DFT results

With mBJ, we obtain for ordered Hf0.5Ti0.5SiO4 in No. 119 (fixed HfSnSi2O8 cell) a calculated band gap of 3.23 eV.
With PBE+D3, we obtain for SnCsBrI2 perovskite in No. 123 (biaxially strained by +1.5% in the (001) plane, cell otherwise fixed) a calculated band gap of 0.44 eV. In experiments on unstrained SnCsBrI2 (phase not stated), the optical gap is 1.37 eV (Tauc plot).
With revTPSS, we obtain for InLi4Ge in No. 187 a calculated band gap of 0.00 eV.
With PBE+rVV10L, we obtain for Cd3S2Se in No. 10 (under biaxial strain of -2.4% in the (001) plane) a calculated band gap of 0.00 eV.